First-principles data

PBEsol+DMFT gives mu-Nb$_6$Co$_7$ (R$\bar{3}$m) (uniaxial strain ε = -2% along [0001]) a highest long-lived on-site d-electron moment in the paramagnetic (PM) phase of 0.459 μ_B, a max. d-shell μ$_{inst}$ of 1.750 μ_B and a quasiparticle mass enhancement of 1.336.